HfZrO4 (Pc), N on O's site next to Y on Hf's site, polar orthorhombic phase, Hf and Zr in alternate (001) planes, charge +2, on the O site with 2 Zr at 2.04 to 2.16 Å and 1 Hf at 2.13 Å, atom: Y with 7 O at 2.14 to 2.98 Å, part of the defect by DFT-r2SCAN -> ground-state Bader charge of Y 2.24 e
OH-terminated bixbyite Y$_{2}$O$_{3}$(111) with a bridging OH density of 3.1 nm⁻², surface Y atom (bonded to 5 O, and to O of the adsorbate; 1.3 Å below the adsorbate-free surface's top heavy atom) beside the adsorbed product of the step OH* + CF3COOH → O2CCF3* + H2O, surface coverage 0.52 nm⁻² by r2SCAN on r2SCAN+rVV10 geometries (remark: the product may have lower forms) -> Bader charge on Y in the ground state 2.22 e, final-state Bader charge of Y, including the core-hole charge 2.54 e